Computed values

- La2AlSi(010) [Pmc2_1], 6.1 Å film: r2SCAN+rVV10+SOC γ_surf 1.21 J/m2
- Rh2Cu5(001) [C2/c], 10.0 Å film: mBEEF (remark: doubtful: it includes the strain energy of another functional's geometry) γ_surf 1.84 J/m2
- Y4Au3Zn(110) [P4/mmm], 10.1 Å film: vdW-DF-cx (remark: doubtful: it includes the strain energy of another functional's geometry) γ_surf 1.43 J/m2
- PtZn3(100) [I4/mmm], 7.6 Å film: DFT-PBEsol γ_surf 1.41 J/m2
- MnFe2Ni3(100) [C2/m], 11.1 Å film: DFT-PBEsol (remark: doubtful: the cells may be in different spin or electronic states, so their differences needn't come from the stated change) γ_surf 2.98 J/m2
- LaInOSe2 [P4/nmm], (100) surface, 4.1 Å film: DFT-r2SCAN γ_surf 0.38 J/m2
- platinum monoboride (PtB) [P-3m1], (11-20)-oriented surface, 9.2 Å film: PET-OMat-S (machine-learned potential) γ_surf 1.56 J/m2
- RaPbTeO6(11-20) [P312], 8.3 Å film: r2SCAN+rVV10 (remark: doubtful: the cell isn't fully relaxed) γ_surf 1.10 J/m2